Calculated properties

compound; symmetry; measured; theory; result
RbMgAsBr5Cl; P1, triclinic; -; LDA; ΔEf -1.4 eV atom⁻¹
Cu2O; Pn-3m; band gap 2.0 eV (0 K); HSE; computed band gap 2.0 eV